DFT results

According to DFT-PBE, europium chromium boride (EuCr2B6) [Immm, No. 71] has a magnetic moment per atom of 0.0 μ_B/atom.

At the DFT-r2SCAN level, VW3 [Fm-3m] shows a magnetic moment per atom of 0.0 μ_B/atom.

At the DFT-PBEsol level, the Na-Pt-Au compound Na11Pt2Au7 [Cm, No. 8] shows a magnetic moment per atom of 0.0 μ_B/atom.

At the DFT-r2SCAN level, BaZnH4 [F-43m] shows a magnetic moment per atom of 0.0 μ_B/atom.

At the r2SCAN+D4 level, As4OS3·H2O [P1] shows a magnetic moment per atom of 0.0 μ_B/atom.

According to DFT-r2SCAN, GdWB2 [C2/m] has a magnetic moment per atom of 1.8 μ_B/atom.

At the r2SCAN+rVV10 level, cesium sodium actinium iodide (Cs2NaAcI6) [C2/m, No. 12] shows a magnetic moment per atom of 0.0 μ_B/atom.

At the DFT-r2SCAN level, BaRe2Si2 [I4/mmm] shows a magnetic moment per atom of 0.0 μ_B/atom.

At the DFT-r2SCAN level, TaCo3B2 [P6/mmm] shows a magnetic moment per atom of 0.0 μ_B/atom.

According to DFT-PBE, NaBF4 [F-43m] has a magnetic moment per atom of 0.0 μ_B/atom.

According to DFT-r2SCAN, cesium vanadium arsenide (Cs2VAs2) [Ibam, No. 72] (remark: the magnetic order is undecided) has a magnetic moment per atom of 0.0 μ_B/atom.

At the DFT-r2SCAN level, lithium cobalt oxide (Li2CoO3) [C2/m, No. 12] shows a magnetic moment per atom of 0.0 μ_B/atom.

At the DFT-r2SCAN level, barium aluminum oxide (BaAl2O4) [I-4, No. 82] shows a magnetic moment per atom of 0.0 μ_B/atom.

According to DFT-r2SCAN, calcium phosphide (CaP3) [P-1, No. 2] has a magnetic moment per atom of 0.0 μ_B/atom.

According to r2SCAN+rVV10, Na2CuP [Cmcm] has a magnetic moment per atom of 0.0 μ_B/atom.

At the DFT-r2SCAN level, rhodium beryllium silicide (Rh3Be2Si) [P-3m1, No. 164] shows a magnetic moment per atom of 0.0 μ_B/atom.